Crystal	Symmetry	Case	Functional	Maximum atom-resolved spin moment [μ_B]
zincblende gallium arsenide	-	iron incorporated on the gallium sublattice, 1 out of 16	r2SCAN+rVV10	3.495
lithium manganese(III) oxide (LiMnO2)	No. 13	neutral lithium antisite on the manganese site, calculated in a cell of 32 atoms	PBE	3.436